{"formula": "rearranged bare C54-TiSi2(001) carrying 11.5 adsorbed O per nm²", "case": "simulation cell with a 1.57 nm² cross-section parallel to the surface", "xc": "r2SCAN+rVV10", "remark": "a rebuilt layer, which a real surface needn't reach; from a provisional projection; r2SCAN+rVV10's magnetism here may be an artefact", "mean ICOHP of the intact back bonds to Si, Ti before the modification (surface Si bonded to 1 O of the added atoms) [eV]": -2.51, "mean ICOHP of the intact back bonds to Si, Ti after the modification (surface Si bonded to 1 O of the added atoms) [eV]": -2.38}